DFT results

HSE run on silver sulfide (#63) finished: computed band gap = 2.1 eV [experiment: Ag2S (α): band gap 0.9 eV (bulk, approximate)]